Calculations on In3La (Pm-3m) with DFT-PBEsol (remark: doubtful) yield a Fermi velocity averaged over the Fermi surface of 5.487 10⁵ m/s.